First-principles data

HSE06 hybrid DFT gives zinc orthosilicate (space group No. 122) a calculated E_gap of 4.69 eV. As measured, Zn2SiO4 (willemite, R-3) has a band gap of 5.4 eV. HSE06 hybrid DFT gives CsKAl6O4N4 (space group No. 113) a calculated E_gap of 3.28 eV. HSE06 hybrid DFT gives Cs2InRhTe2Se2 (space group No. 166) a calculated E_gap of 1.06 eV. r²SCAN+U+rVV10 predicts that Ni6Ta2Mo2O17 (space group R32) has a calculated E_gap of 3.26 eV. r²SCAN+rVV10 predicts that CsY10Ni8Bi8Te4 (space group Pm) has a calculated E_gap of 0.00 eV. GW (G0W0@r²SCAN) predicts that Na10TaGaP6 (space group No. 8) has a calculated E_gap of 2.28 eV. r2SCAN meta-GGA predicts that strontium monoxide (space group No. 194) has a calculated E_gap of 3.88 eV. When SrO (NaCl type, Fm-3m) is measured, the band gap is 6.0 eV (approximate). r2SCAN meta-GGA predicts that In3(PO4)2 (space group I-43d) has a calculated E_gap of 3.76 eV.